{"formula": "trigonal ordered MgS0.75Te0.25", "sg": "P3m1", "xc": "PBE", "calculated band-gap energy [eV]": 1.2}